Calculations on the (0001) surface of hexagonal close-packed tin (d_slab = 5.3 Å) with LDA+SOC yield a work function Φ of 4.35 eV. In experiments on Sn (I41/amd), the work function is 4.35 eV. With hybrid DFT (HSE06), we obtain for the (11-20) surface of Ni3N (P6322) (6.8 Å film) a work function Φ of 4.65 eV. With DFT (r2SCAN), we obtain for the (100) surface of Au4Al (I4/m) (10.8 Å film) a work function Φ of 4.91 eV. Calculations on the (1 0 0) surface of tetragonal IrY2Si2 (P4/mbm, #127) (d_slab = 12.9 Å) with hybrid DFT (HSE06) yield a work function Φ of 3.41 eV.